First-principles data

| Compound | System | Theory | Remark | Integrated IR absorption intensity per cell, polarised along the surface normal [km/mol] |
|---|---|---|---|---|
| otherwise H-passivated (111) surface of Si | band of the Si-H stretch of SiH bonded to three Si (2 modes per cell) at the reacting site before the step SiH2Cl2(g) → SiHCl2* + H* (at two neighbouring top atoms (bare Si and bare Si)), slab model with a cell area of 1.2 nm² | rev-vdW-DF2 | not checked against measurements | 27 |